Formula	Symmetry	System	Theory	Remark	Result
NbV3N4	Pmm2, orthorhombic	-	PBEsol	doubtful	resistivity ρ at 300 K 24 μΩ·cm
VReS3Se	P3m1	-	r²SCAN+D3(BJ)	-	crystal density 6.548 g/cm³; average distance from each atom to its closest neighbor 2.381 Å; cell parameter a 3.196 Å; c-axis length 11.82 Å; avg. NN distance at the V site (6 neighbors) 2.345 Å
Sn4Cu2In	R-3m, rhombohedral	biaxially strained by -1% in the (11-20) plane	r²SCAN	without LO-TO splitting	highest Γ-point phonon frequency 155 cm-1
WTaCN	P-6m2, hexagonal	-	r²SCAN	doubtful	resistivity ρ at 300 K 32 μΩ·cm
HfCo5	Cmmm	-	HSE06	doubtful: the cell isn't fully relaxed	N(E) within ~0.2 eV of EF 0.347 states/eV per atom; degree of spin polarisation around EF -8.62 %; maximum spin magnetic moment on a single atom 2.038 μ_B
AlLuLa2O6	R-3, rhombohedral	-	PBEsol	without LO-TO splitting	highest Γ-point phonon frequency 696 cm-1
Li2NaSb	Fm-3m, cubic	-	r²SCAN	-	atomic volume 20 A^3/atom
HfTa2B6	P6/mmm, hexagonal	keeping the Ta2NbB6 lattice	r²SCAN	-	resistivity ρ at 300 K 7 μΩ·cm
Hf3ScN2S2	P3m1, trigonal	-	SevenNet-0 (machine-learned potential)	-	single-crystal elastic constant C44 67.30 GPa; ν_VRH 0.294; speed of sound (longitudinal, polycrystalline) 5.004 km/s; aggregate shear-wave velocity VS 2.701 km/s; elastic Debye temperature θD 368.3 K
SnPb2Se2Te	P-3m1, trigonal	biaxially strained by +3% in the (10-10) plane	rev-vdW-DF2	without LO-TO splitting	highest Γ-point phonon frequency 131 cm-1
Sc2H2IBr3	P3m1, trigonal	-	r²SCAN+D3(BJ)	-	heat of formation -1.6 eV per atom
AuNb2Hf	P4/mmm, tetragonal	-	HSE06	-	atomic volume 19 A^3/atom